Relaxed structures from a DFT study of Y on Ge's site next to interstitial H in GeO2 (P3121)

They can include metastable forms and reference structures, such as a clean host or a free molecule. Learned potentials proposed many of the starting structures, and made any amorphous part.

A periodic cell (Ge41HO84Y), relaxed in HSE06:
127
Lattice="-2.533 4.3873 -11.3955 12.6649 -4.3873 0 -10.1319 -8.7745 0" pbc="T T T"
Ge 1.344 -6.445 -11.385
Ge -3.733 -6.307 -11.36
Ge -1.169 -1.988 -11.338
Y -3.508 2.637 -11.305
O -9.257 -4.88 -10.868
O -4.356 -4.743 -10.899
O -6.906 -0.442 -10.909
O 3.315 -0.438 -10.86
O 0.783 -4.905 -10.814
O -1.804 -0.483 -10.774
O 8.276 0.017 -10.723
O 1.278 -7.587 -10.074
O 1.277 1.283 -10.082
O -1.204 -3.096 -9.995
O 3.797 -3.068 -10.037
O -6.282 -3.007 -10.023
O -3.977 -7.252 -9.908
O -3.787 1.21 -9.835
Ge -10.319 -4.468 -9.551
Ge -5.307 -4.352 -9.491
Ge -0.193 -4.4 -9.465
Ge 4.832 -4.361 -9.505
Ge 2.314 0.017 -9.504
Ge -2.776 -0.066 -9.365
Ge 7.243 0.247 -9.391
O 3.81 -5.658 -8.959
O 1.322 -1.306 -8.975
O 6.345 -1.204 -8.975
O -1.242 3.012 -9.019
O -1.239 -5.667 -8.903
O -6.376 -5.612 -8.948
O -3.72 -1.445 -8.882
O -9.379 -3.944 -8.178
O 5.877 -3.874 -8.204
O 3.291 0.511 -8.153
O -4.309 -4.006 -8.101
O 0.819 -3.929 -8.126
O -1.699 0.375 -8.048
O -1.975 -8.183 -7.938
Ge 6.496 -2.337 -7.662
Ge 3.901 -6.798 -7.643
Ge -6.234 -6.726 -7.613
Ge 1.414 -2.381 -7.607
Ge -1.149 1.96 -7.61
Ge -1.193 -6.701 -7.503
Ge -3.673 -2.499 -7.51
O -4.607 -6.997 -7.06
O -7.119 -2.631 -7.125
O 3.048 -2.609 -7.063
O 8.107 -2.596 -7.061
O 0.503 1.804 -7.094
O 0.442 -7.015 -7.01
O -2.052 -2.732 -6.93
O 3.028 -6.216 -6.254
O 5.616 -1.768 -6.27
O 10.629 -1.755 -6.264
O 0.491 -1.725 -6.286
O -7.123 -6.116 -6.238
O -2.081 -6.014 -6.167
O -4.603 -1.861 -6.18
Ge -8.754 -6.395 -5.705
Ge -3.716 -6.376 -5.7
Ge 1.4 -6.415 -5.686
Ge 6.395 -6.43 -5.725
Ge -1.102 -2.009 -5.661
Ge 3.984 -1.98 -5.734
Ge 9 -1.992 -5.697
O -4.4 -4.871 -5.159
O 0.848 -4.852 -5.161
O 5.825 -4.889 -5.177
O 3.448 -0.402 -5.231
O 3.29 -9.271 -5.116
O -1.698 -9.236 -5.1
O -1.72 -0.477 -5.112
O -8.837 -7.547 -4.4
O -3.776 -7.483 -4.355
O -6.472 -3.153 -4.388
O 3.887 -3.066 -4.372
O 8.907 -3.112 -4.354
O 1.285 -7.492 -4.321
O -1.109 -3.049 -4.264
Ge -5.476 -4.47 -3.862
Ge 2.385 -0.03 -3.902
Ge -2.745 -8.762 -3.791
Ge 2.288 -8.803 -3.772
Ge -0.087 -4.369 -3.777
Ge 4.876 -4.375 -3.806
Ge 9.922 -4.397 -3.788
O 1.506 -1.467 -3.5
O -6.437 -5.793 -3.294
O -3.749 -1.349 -3.291
O 1.261 -10.102 -3.236
O -1.158 -5.631 -3.239
O 3.813 -5.637 -3.246
O 6.376 -1.289 -3.247
O -6.857 -8.379 -2.46
O -4.533 -3.983 -2.475
O 5.937 -3.939 -2.492
O -1.798 -8.251 -2.418
O 3.268 -8.291 -2.424
O 0.909 -3.936 -2.419
O 10.849 -3.947 -2.372
Ge -3.879 -2.468 -1.989
Ge 1.662 -2.397 -2.024
Ge -6.275 -6.842 -1.904
Ge -1.159 -6.73 -1.892
Ge 3.868 -6.745 -1.902
Ge 6.499 -2.399 -1.907
Ge 1.305 -11.155 -1.842
O 3.306 -2.693 -1.501
O -4.634 -7.043 -1.359
O 5.502 -6.996 -1.355
O -2.267 -2.951 -1.381
O 8.137 -2.609 -1.36
O 2.944 -11.416 -1.336
O 0.424 -7.028 -1.262
H -2.273 -3.904 -1.177
O -2.163 -5.948 -0.674
O 0.904 -1.594 -0.737
O -7.161 -6.206 -0.552
O 8.029 -6.151 -0.601
O -4.466 -10.565 -0.502
O 0.431 -10.435 -0.521
O 2.977 -6.124 -0.543
Ge -3.739 -6.365 -0.026
Ge 6.403 -6.374 -0.002
Ge 4.002 -2.027 -0.045

A periodic cell (Ge41HO84Y), relaxed in DD-r2SCAN (33.9% exact exchange):
127
Lattice="-2.4979 4.3265 -11.2657 12.4895 -4.3265 0 -9.9916 -8.653 0" pbc="T T T"
Ge 1.327 -6.335 -11.259
Ge -3.681 -6.195 -11.228
Ge -1.154 -1.935 -11.208
Y -3.424 2.639 -11.148
O -4.315 -4.651 -10.779
O -6.83 -0.423 -10.795
O -9.122 -4.793 -10.747
O 0.761 -4.815 -10.694
O -1.813 -0.45 -10.662
O 3.256 -0.418 -10.748
O 8.124 0.061 -10.619
O 1.243 -7.474 -9.967
O 1.235 1.274 -9.975
O -6.225 -2.952 -9.895
O -1.202 -3.026 -9.873
O 3.724 -3.014 -9.917
O -3.95 -7.121 -9.786
O -3.801 1.197 -9.711
Ge -10.195 -4.409 -9.452
Ge -5.264 -4.291 -9.38
Ge -0.216 -4.332 -9.358
Ge 4.741 -4.303 -9.398
Ge 2.256 0.015 -9.405
Ge -2.788 -0.067 -9.264
Ge 7.105 0.253 -9.286
O 3.743 -5.601 -8.862
O -6.316 -5.547 -8.851
O 1.285 -1.305 -8.887
O 6.233 -1.194 -8.882
O -1.256 2.956 -8.943
O -1.244 -5.598 -8.813
O -3.693 -1.453 -8.793
O -9.278 -3.909 -8.076
O 5.779 -3.835 -8.107
O 3.223 0.489 -8.06
O -4.267 -3.975 -8.001
O 0.787 -3.889 -8.023
O -1.714 0.36 -7.961
O -1.957 -8.087 -7.854
Ge 3.845 -6.723 -7.554
Ge 6.41 -2.317 -7.582
Ge -6.156 -6.647 -7.528
Ge 1.396 -2.359 -7.524
Ge -1.146 1.924 -7.536
Ge -1.179 -6.62 -7.424
Ge -3.622 -2.485 -7.424
O -4.542 -6.905 -6.983
O -7.015 -2.611 -7.041
O 3.018 -2.571 -6.992
O 8.006 -2.56 -6.984
O 0.494 1.784 -7.034
O 0.444 -6.91 -6.941
O -2.011 -2.692 -6.86
O 0.497 -10.376 -6.195
O 2.994 -6.127 -6.176
O -7.025 -6.031 -6.164
O 0.496 -1.692 -6.213
O 5.552 -1.736 -6.199
O -2.048 -5.934 -6.097
O -4.531 -1.834 -6.106
Ge 6.307 -6.33 -5.658
Ge 3.933 -1.935 -5.673
Ge -8.647 -6.291 -5.649
Ge -3.671 -6.273 -5.635
Ge 1.378 -6.305 -5.623
Ge -1.085 -1.962 -5.599
Ge 8.874 -1.949 -5.629
O 3.381 -0.377 -5.181
O 3.22 -9.124 -5.068
O -4.358 -4.784 -5.111
O 0.819 -4.761 -5.106
O 5.725 -4.804 -5.132
O -1.712 -0.448 -5.062
O -1.694 -9.088 -5.049
O -8.744 -7.429 -4.354
O -3.744 -7.359 -4.295
O 1.244 -7.365 -4.266
O -6.387 -3.084 -4.319
O 8.769 -3.051 -4.294
O 3.824 -3.001 -4.317
O -1.111 -2.985 -4.209
Ge 2.323 -0.026 -3.865
Ge -5.411 -4.4 -3.809
Ge 4.791 -4.31 -3.765
Ge 2.227 -8.674 -3.731
Ge -2.731 -8.637 -3.747
Ge -0.111 -4.301 -3.731
Ge 9.768 -4.334 -3.739
O 1.463 -1.457 -3.469
O -6.357 -5.719 -3.259
O 1.218 -9.969 -3.208
O -1.163 -5.559 -3.202
O 3.743 -5.564 -3.214
O -3.699 -1.345 -3.248
O 6.272 -1.286 -3.215
O 5.854 -3.904 -2.463
O -6.784 -8.274 -2.433
O -1.785 -8.151 -2.385
O 3.202 -8.183 -2.392
O -4.457 -3.946 -2.438
O 0.884 -3.89 -2.383
O 10.692 -3.901 -2.337
Ge 1.654 -2.375 -2.01
Ge -6.185 -6.76 -1.884
Ge 3.814 -6.658 -1.88
Ge -1.143 -6.648 -1.867
Ge -3.797 -2.451 -1.95
Ge 6.418 -2.382 -1.886
Ge 1.28 -11 -1.818
O 3.289 -2.656 -1.505
O -4.559 -6.954 -1.35
O -2.193 -2.911 -1.358
O 2.91 -11.244 -1.331
O 0.434 -6.921 -1.258
O 5.435 -6.9 -1.348
O 8.044 -2.57 -1.349
H -2.188 -3.85 -1.122
O 0.949 -1.56 -0.717
O 7.937 -6.076 -0.58
O -2.118 -5.878 -0.643
O -4.386 -10.424 -0.489
O 0.433 -10.265 -0.509
O -7.048 -6.118 -0.54
O 2.946 -6.026 -0.529
Ge 3.952 -1.985 -0.052
Ge -3.691 -6.269 -0.023
Ge 6.319 -6.277 -0.004

A periodic cell (Ge41HO84Y), relaxed in r2SCAN:
127
Lattice="-2.4937 4.3191 -11.3492 12.4683 -4.3191 0 -9.9746 -8.6383 0" pbc="T T T"
Ge 1.333 -6.306 -11.345
Ge -3.663 -6.175 -11.311
Ge -1.148 -1.916 -11.292
Y -3.412 2.63 -11.224
O -4.3 -4.603 -10.873
O -6.82 -0.387 -10.895
O 3.255 -0.378 -10.854
O 0.764 -4.755 -10.802
O -9.086 -4.734 -10.835
O -1.824 -0.405 -10.771
O 8.114 0.081 -10.711
O 1.21 -7.433 -10.016
O 3.687 -2.988 -9.965
O 1.194 1.291 -10.029
O -1.238 -2.997 -9.922
O -6.252 -2.933 -9.946
O -3.97 -7.091 -9.842
O -3.844 1.204 -9.766
Ge -10.186 -4.395 -9.52
Ge 4.724 -4.297 -9.464
Ge 2.242 0.015 -9.479
Ge -5.265 -4.287 -9.447
Ge -0.224 -4.32 -9.43
Ge 7.09 0.251 -9.355
Ge -2.807 -0.071 -9.336
O 1.247 -1.323 -8.98
O 6.187 -1.209 -8.965
O -1.296 2.941 -9.036
O -6.349 -5.554 -8.934
O -1.269 -5.611 -8.908
O 3.697 -5.61 -8.949
O -3.724 -1.486 -8.897
O -9.272 -3.939 -8.099
O 0.786 -3.919 -8.059
O 5.772 -3.871 -8.137
O 3.218 0.445 -8.098
O -4.262 -4.015 -8.035
O -1.716 0.32 -8.006
O -1.937 -8.119 -7.898
Ge 3.842 -6.717 -7.604
Ge -6.146 -6.646 -7.581
Ge 1.4 -2.36 -7.581
Ge 6.405 -2.322 -7.634
Ge -1.151 1.913 -7.597
Ge -1.162 -6.621 -7.485
Ge -3.61 -2.493 -7.486
O -6.967 -2.627 -7.115
O 3.048 -2.589 -7.068
O 0.518 1.764 -7.118
O -4.508 -6.926 -7.049
O 0.488 -6.917 -7.018
O 8.026 -2.584 -7.049
O -1.969 -2.708 -6.948
O 0.527 -10.339 -6.216
O 3.031 -6.089 -6.189
O -6.99 -6.003 -6.186
O 0.53 -1.658 -6.239
O 5.577 -1.712 -6.216
O -2.009 -5.912 -6.128
O -4.484 -1.801 -6.138
Ge -8.64 -6.271 -5.696
Ge -3.657 -6.258 -5.678
Ge 1.385 -6.281 -5.66
Ge 6.308 -6.308 -5.702
Ge 3.931 -1.924 -5.712
Ge 8.862 -1.941 -5.662
Ge -1.08 -1.949 -5.648
O 5.723 -4.753 -5.198
O -4.339 -4.736 -5.174
O 0.819 -4.708 -5.167
O 3.369 -0.342 -5.235
O 3.212 -9.062 -5.133
O -1.684 -9.031 -5.104
O -1.714 -0.407 -5.129
O -8.781 -7.4 -4.367
O 6.071 -7.374 -4.328
O -3.768 -7.323 -4.296
O 1.208 -7.327 -4.269
O 3.783 -2.983 -4.326
O 8.719 -3.029 -4.29
O -1.151 -2.96 -4.225
Ge 2.298 -0.021 -3.892
Ge 2.213 -8.659 -3.759
Ge -2.734 -8.622 -3.769
Ge -5.404 -4.395 -3.841
Ge -0.125 -4.289 -3.76
Ge 4.78 -4.306 -3.793
Ge 9.743 -4.333 -3.764
O 1.415 -1.466 -3.505
O 1.184 -9.978 -3.263
O -6.379 -5.73 -3.312
O -1.2 -5.568 -3.257
O 3.705 -5.575 -3.262
O -3.727 -1.371 -3.302
O 6.226 -1.303 -3.26
O 5.86 -3.944 -2.463
O -6.782 -8.294 -2.428
O -1.779 -8.179 -2.372
O 3.197 -8.211 -2.384
O -4.446 -3.989 -2.431
O 0.871 -3.913 -2.374
O 10.682 -3.942 -2.329
Ge -3.783 -2.465 -1.963
Ge 1.653 -2.374 -2.02
Ge -6.17 -6.754 -1.901
Ge 3.813 -6.655 -1.892
Ge -1.133 -6.643 -1.884
Ge 6.413 -2.389 -1.898
Ge 1.285 -10.991 -1.835
O 3.314 -2.672 -1.53
O 2.943 -11.241 -1.368
O -4.517 -6.97 -1.384
O 5.461 -6.913 -1.381
O -2.151 -2.926 -1.383
O 8.066 -2.583 -1.377
O 0.472 -6.928 -1.296
H -2.161 -3.875 -1.135
O 0.976 -1.54 -0.7
O 7.965 -6.049 -0.563
O -2.086 -5.835 -0.632
O -4.347 -10.387 -0.472
O 0.469 -10.213 -0.502
O -6.998 -6.075 -0.525
O 2.978 -5.99 -0.508
Ge 3.947 -1.969 -0.051
Ge -3.683 -6.254 -0.023
Ge 6.318 -6.259 -0.005
